DFT results

Formula  Symmetry  Functional  Largest ωLO among the polar modes [1/cm]
Ca2TiO9P2  Cc, #9  r2SCAN meta-GGA  1195
HfAg4Se4  I-42m, #121  r2SCAN and r2SCAN+rVV10  251
paraelectric hexagonal MnYO3  -  r2SCAN+U and HSE06  780
Gd2CaO4  Fd-3m, #227  r2SCAN and HSE06  563
BaCaC2O6  P321, #150  r2SCAN meta-GGA  1557
half-Heusler SnPdHf  -  r2SCAN meta-GGA  206
cotunnite-type PbBr2  -  r2SCAN and r2SCAN+rVV10  151
CuZnO3H3Cl  P2_1/m, #11  r2SCAN+rVV10 and HSE06  3695
BiYO3  R3c, #161  r2SCAN meta-GGA  579
RuO5S  C2/c, #15  r2SCAN and HSE06  1210
RuAg3Ca2O6  C2/m, #12  r2SCAN and HSE06  690
BaZnC2N4  Pbca, #61  r2SCAN meta-GGA  2145
CrBF5  C2/c, #15  r2SCAN+U and HSE06  1210
BaSe3  P-42_1m, #113  r2SCAN and r2SCAN+rVV10  254
HfRb2F6  P-3m1, #164  r2SCAN meta-GGA  546
CuAsF5  C2/c, #15  r2SCAN+rVV10 and HSE06  688